DFT results

Crystal, System, Method, Remark, Charge state of lowest formation energy over the whole Ge band gap [e]
a Ge dangling bond (backed by three Ge) with P in place of the Ge near the interface of GeO2 on Ge(001), 1.4 Å into the Ge from interface 2, HISS, one site in one model; shallow levels aren't counted, 0.00